Computed values

At the DFT-r2SCAN level, C2 Ti1 V1 (I41/amd) shows a bulk modulus B_0 of 292 GPa.
According to DFT-r2SCAN, F6 Mg1 Si1 (P42nm) has a volume of 10.9 A^3/atom.